{"compound": "zircon (ZrSiO4)", "system": "-4.5% uniaxial deformation along [110], cell otherwise fixed", "method": "r2SCAN meta-GGA", "calculated min. direct gap [eV]": 5.800}
{"compound": "Zn4S3O", "space_group": "P3m1", "system": "+2% biaxial strain in the (0001) plane", "method": "HSE06 hybrid DFT", "calculated min. direct gap [eV]": 2.227}
{"compound": "IrNbS4", "system": "sheet", "method": "revPBE", "calculated min. direct gap [eV]": 0.464}
{"compound": "AlSb", "space_group": "F-43m", "method": "GW (G0W0 from PBE)", "calculated min. direct gap [eV]": 2.070, "lab value": "smallest direct gap 2.3 eV (300 K)"}